Computed values

compound & space group & case & theory & remark & Arrhenius activation energy of the b-axis net-transport diffusion coefficient (not the tracer one) of Ir at 300 °C [eV] & log10 of the mass-transport (non-tracer) diffusion coefficient of Ir along the b axis in cm²/s at 100 °C & log10 of the mass-transport (non-tracer) diffusion coefficient of Ir along the b axis in cm²/s at 300 °C & log10 of the mass-transport (non-tracer) diffusion coefficient of Ir along the b axis in cm²/s at 400 °C \\
\hline
iridium monosilicide (IrSi) & #62 & 0.2 at.% Ir-rich & PBEsol + transition-state theory with r²SCAN vibrations & the same calculation in r2SCAN missed its lab check on diffusion in compounds; the perfect crystal would probably distort at 0 K; the crystal distorts easily, so it may depend on the cell; may not be converged with the cell's size; a lower path may exist & 1.48 & -26.8 & -19.9 & -18.0 \\